First-principles data

Q: What does HSE06 on r2SCAN geometries give for an O atom (bonded to 3 Ga; 2.51 Å from the defect) at interstitial H (charge -1; as H on metal; nearest metals Ga at 1.6 Å, Ga at 1.8 Å, Ga at 2.8 Å, Ga at 2.9 Å and Ga at 3.0 Å) in amorphous Ga$_2$O$_3$ (remark: such values missed their lab check; a learned potential made the glass; usually not the lowest form at this charge)?
A: The ¹⁷O NMR quadrupolar coupling parameter C_Q is 6.13 MHz.

Task: estimate the r2SCAN result for an O atom (bonded to 2 In and 2 Zn; 2.93 Å from the defect) at an O vacancy holding two H (charge +2; as one H on metal and a hydroxyl; the missing O was bonded to 4 In; nearest metals In at 2.1 Å, In at 2.3 Å, In at 2.3 Å, In at 2.7 Å and Zn at 3.7 Å) in In-Zn-O in the amorphous phase (In:Zn at. ratio 2:1) (remark: such values missed their lab check; a learned potential made the glass).
Answer: ¹⁷O NMR quadrupolar coupling parameter C_Q 4.14 MHz and η (EFG) 0.48

Task: estimate the r2SCAN with semicore states result for an O atom (bonded to 4 Zn at 1.87 to 2.28 Å) in amorphous Ga-Zn oxide (Ga:Zn = 1:1) (defect-free, quenched sample 4) (remark: such values missed their lab check; a learned potential made the glass).
Answer: ¹⁷O NMR quadrupolar coupling parameter C_Q -3.21 MHz

Q: What does LAK on r2SCAN geometries give for an O atom (bonded to 2 Ga; to 1 In and 2 Ga without the defect; 1.43 Å from the defect) at an O vacancy (charge +2; the missing O was bonded to 1 In and 2 Ga; nearest metals In at 2.4 Å, Ga at 2.5 Å, Ga at 2.6 Å, Ga at 2.8 Å and Ga at 3.2 Å) in In-Ga-O in the amorphous phase (In:Ga at. ratio 1:2) (remark: such values missed their lab check; a learned potential made the glass; includes a lasting rearrangement of the glass)?
A: The ¹⁷O NMR quadrupolar coupling parameter C_Q is -5.77 MHz.

Task: estimate the LAK on r2SCAN geometries result for an O atom (bonded to 1 In and 3 Zn; 3.39 Å from the defect) at interstitial H (charge +1; as a hydroxyl; nearest metals Zn at 2.3 Å, Zn at 2.4 Å, In at 2.7 Å, Zn at 2.9 Å and Zn at 3.2 Å) in amorphous In-Zn oxide (In:Zn = 1:3) (remark: such values missed their lab check; a learned potential made the glass; includes a lasting rearrangement of the glass).
Answer: ¹⁷O NMR quadrupolar coupling parameter C_Q 2.31 MHz

Task: estimate the LAK on r2SCAN geometries result for an O atom (bonded to 1 In and 4 Zn at 1.97 to 2.31 Å) in amorphous In-Ga-Zn oxide (In:Ga:Zn = 2:1:3) (defect-free, quenched sample 3) (remark: such values missed their lab check; a learned potential made the glass).
Answer: ¹⁷O NMR quadrupolar coupling parameter C_Q -1.81 MHz

Task: estimate the LAK on r2SCAN geometries result for an O atom (bonded to 2 In and 1 Ga; 2.90 Å from the defect) at interstitial H (charge -1; as a hydroxyl; nearest metals In at 2.1 Å, In at 2.4 Å, In at 2.4 Å, In at 2.7 Å and In at 2.8 Å) in In-Ga-O in the amorphous phase (In:Ga at. ratio 2:1) (remark: such values missed their lab check; a learned potential made the glass; the structure isn't a minimum in HSE06; it may ionize in a larger cell; metals trap two of the electrons, and in HSE06 such forms are almost never as stable as charge +1).
Answer: ¹⁷O NMR quadrupolar coupling parameter C_Q 3.73 MHz

Q: What does HSE06 on r2SCAN geometries give for an O atom (bonded to 2 In and 1 Ga; 3.67 Å from the defect) at interstitial H (charge -1; as a hydroxyl; nearest metals Ga at 2.6 Å, Ga at 2.7 Å, In at 2.9 Å, Ga at 3.0 Å and Ga at 3.4 Å) in amorphous InGaZnO4 (remark: such values missed their lab check; a learned potential made the glass; metals trap two of the electrons, and in HSE06 such forms are almost never as stable as charge +1; includes a lasting rearrangement of the glass)?
A: The ¹⁷O NMR quadrupolar coupling parameter C_Q is 5.34 MHz.

Task: estimate the HSE06 on r2SCAN geometries result for an O atom (neighbours Ga at 1.89 Å (which has 4 O), Zn at 1.97 Å (3 O), Zn at 2.06 Å (4 O), Zn at 2.28 Å (5 O); 2.22 Å from the defect) at an O vacancy (charge +2; the missing O was bonded to 4 Zn; nearest metals Zn at 2.1 Å, Zn at 2.4 Å, Zn at 2.6 Å, Zn at 3.0 Å and Ga at 3.2 Å) in Ga-Zn-O in the amorphous phase (Ga:Zn at. ratio 1:5) (remark: such values missed their lab check; a learned potential made the glass; includes a lasting rearrangement of the glass).
Answer: ¹⁷O NMR quadrupolar coupling parameter C_Q 2.80 MHz and η (EFG) 0.32

Q: What does r2SCAN with semicore states give for an O atom (bonded to 2 Ga and 1 Zn at 1.80 to 1.92 Å) in Ga-Zn-O in the amorphous phase (Ga:Zn at. ratio 5:1) (quenched sample no. 3, free of defects) (remark: such values missed their lab check; a learned potential made the glass)?
A: The ¹⁷O NMR quadrupolar coupling parameter C_Q is 5.34 MHz.

Task: estimate the LAK on r2SCAN geometries result for an O atom (bonded to 2 In and 2 Zn; 2.98 Å from the defect) at interstitial H (charge -1; as H on metal; nearest metals Zn at 1.6 Å, In at 2.3 Å, In at 2.6 Å, Zn at 3.7 Å and Ga at 3.7 Å) in non-crystalline In–Ga–Zn oxide with [In]:[Ga]:[Zn] = 3:1:1 (remark: such values missed their lab check; a learned potential made the glass; usually not the lowest form at this charge; includes a lasting rearrangement of the glass).
Answer: ¹⁷O NMR quadrupolar coupling parameter C_Q 2.58 MHz

Task: estimate the HSE06 on r2SCAN geometries result for an O atom (bonded to 1 In and 2 Ga; 3.10 Å from the defect) at an O vacancy holding one H (charge +1; as H on metal; the missing O was bonded to 3 In and 1 Ga; nearest metals In at 2.5 Å, In at 2.5 Å, In at 2.7 Å, Ga at 2.7 Å and In at 3.0 Å) in In-Ga-O in the amorphous phase (In:Ga at. ratio 1:1) (remark: such values missed their lab check; a learned potential made the glass; includes a lasting rearrangement of the glass).
Answer: ¹⁷O NMR quadrupolar coupling parameter C_Q 5.35 MHz